Simulation summary

[HSE06] tetragonal Ba3LaO4(100) (I4/mmm), 8.0 Å film (remark: doubtful: it includes the strain energy of another functional's geometry): specific surface energy = 0.35 J m⁻²
[HSE06] hexagonal Hf4GaSnN2(11-20) (P-6m2), 6.4 Å film (remark: doubtful: it includes the strain energy of another functional's geometry): specific surface energy = 1.75 J m⁻²
[r2SCAN+rVV10] Zr3Ni4Si2 (P-62m), (10-10) surface, 5.4 Å film: specific surface energy = 2.59 J m⁻²
[r2SCAN] tetragonal Ti2MoCu(110) (P4/mmm), 6.7 Å film: specific surface energy = 2.19 J m⁻²